Calculated properties

Crystal & Space group & System & Method & Remark & Result & lab value \\
\hline
cubic LuAgCuAl & F$\bar{4}$3m, No. 216 & - & DFT (PBEsol) & - & elastic constant C44 32.13 GPa; Poisson's ratio (Hill average) 0.385; longitudinal speed of sound in a polycrystal 3.932 km/s; transverse speed of sound in a polycrystal 1.703 km/s; elastic Debye temperature 222.6 K & - \\
tetragonal AgZnNbO$_{4}$ & I$\bar{4}$, No. 82 & under biaxial strain of +1.5% in the (001) plane & DSH & - & calculated band gap 5.25 eV & - \\
rhombohedral Co$_{6}$Al$_{2}$BC & R$\bar{3}$m, No. 166 & - & r2SCAN meta-GGA & - & density 6.849 g/cm³; mean distance to the nearest neighbour 2.010 Å; lattice constant a 5.282 Å; lattice constant c 25.91 Å; mean distance from the Co site to its 2 nearest neighbours 1.868 Å & - \\
tetragonal ordered HfCuSn$_{0.5}$Si$_{0.5}$As & P$\bar{4}$m2, No. 115 & - & HISS & - & volume 16.9 Å³ per atom & - \\
Mo2WCo5Ni4 & Pmm2 & - & DFT (PBEsol) & - & density of states within about 0.4 eV of the Fermi level 1.129 states/eV per atom & - \\
hexagonal Co$_{3}$Ni & P$\bar{6}$m2, No. 187 & under biaxial strain of +0.5% in the (0001) plane & PBEsol+SOC & - & net magnetic moment 1.38 μB per atom & - \\
Ti5IrGa2 & I4/mmm & - & DFT (PBEsol) & - & lowest optical phonon at the zone centre (negative if imaginary) 116.3 cm⁻¹ & - \\
monoclinic TiPt$_{2}$Se$_{6}$ & C2/m, No. 12 & - & r2SCAN+D3(BJ) & - & density 7.497 g/cm³; mean distance to the nearest neighbour 2.517 Å; lattice constant a 12.11 Å; lattice constant b 3.651 Å; lattice constant c 10.22 Å; β of the conventional cell 116.6 ° & - \\
tetragonal ordered La$_{2}$Ni$_{3}$AuSi$_{0.5}$Ge$_{3.5}$ & I$\bar{4}$2m, No. 121 & +2% (001) biaxial strain, out-of-plane dimension fixed & r2SCAN meta-GGA & - & mean distance to the nearest neighbour 2.613 Å; shortest distance from Au to its first shell of neighbours 2.586 Å; longest distance from Au to its first shell of neighbours 2.587 Å & - \\
AmOI & - & 2D sheet & DFT (PBEsol) & - & lattice constant a 3.955 Å; mean distance to the nearest neighbour 2.648 Å; height between the outermost atoms 6.034 Å & - \\
hexagonal Au$_{2}$Al & P6$_{3}$/mmc, No. 194 & - & HSE06 hybrid DFT & - & calculated band gap 0.00 eV & Au2Al (phase not stated): band gap = 0 eV (metallic, no gap) \\
orthorhombic CoCu$_{6}$ & Fmmm, No. 69 & - & MACE-MPA-0 (machine-learned potential) & without LO-TO splitting & highest zone-center phonon frequency 239 cm⁻¹ & - \\
Ga2B3N3P2 & I-4m2 & at 9 GPa & r2SCAN meta-GGA & doubtful: the cell's symmetry or starting geometry may have kept it from a lower structure & density of states within about 0.2 eV of the Fermi level 0.281 states/eV per atom & - \\
cubic Pb$_{2}$ScBiO$_{6}$ & Fm$\bar{3}$m, No. 225 & fixed Pb$_{2}$ScNbO$_{6}$ cell & DFT (PBEsol) & - & mean electron effective mass 0.38 electron masses & - \\
monoclinic ordered K$_{2}$Au$_{2}$Sn$_{0.5}$Ge$_{0.5}$ & C2, No. 5 & - & DFT (PBEsol) & - & formation energy -0.25 eV per atom & - \\
cubic TiRh$_{2}$Ga & Fm$\bar{3}$m, No. 225 & - & r2SCAN meta-GGA & doubtful: the cell is unstable against strain in DFT & elastic constant C11 175.2 GPa; elastic constant C12 236.8 GPa; elastic constant C44 97.25 GPa & - \\
Cs2TeI6 & Fm-3m & - & r2SCAN+D3(BJ)-ATM & - & formation energy -1.20 eV per atom & - \\
rhombohedral GdInS$_{2}$ & R$\bar{3}$m, No. 166 & - & HSE06 hybrid DFT & - & formation energy -1.50 eV per atom & - \\
orthorhombic FeCoPtNi & Pmmm, No. 47 & - & vdW-DF & doubtful: it includes the strain energy of another functional's geometry & formation energy -0.09 eV per atom & - \\
trigonal MgZn$_{2}$Bi$_{2}$ & P$\bar{3}$m1, No. 164 & - & PET-OMAD-S (machine-learned potential) & - & lowest optical phonon at the zone centre (negative if imaginary) 37.73 cm⁻¹ & - \\
orthorhombic KInS$_{2}$ & Pna2$_{1}$, No. 33 & under biaxial strain of +1% in the (100) plane & revPBE0 & - & calculated band gap 3.85 eV & - \\
tetragonal Ta$_{5}$WCo$_{4}$ & P4/mmm, No. 123 & - & RPA@r2SCAN & - & formation energy -0.03 eV per atom & - \\
4H-Ge & P6$_{3}$/mmc, No. 194 & - & r2SCAN meta-GGA & - & shear modulus (Hill average) 54.70 GPa; Young's modulus (Hill average) 132.5 GPa; elastic constant C11 152.4 GPa; elastic constant C12 39.43 GPa; elastic constant C13 31.42 GPa & Ge (Fd-3m): shear modulus = 55 GPa (polycrystal, 298 K), Young's modulus = 131.1 GPa (298 K) \\
rhombohedral Na$_{2}$OsCl$_{6}$ & R$\bar{3}$, No. 148 & under biaxial strain of -1% in the (0001) plane & rVV10 & - & net magnetic moment 0.22 μB per atom & - \\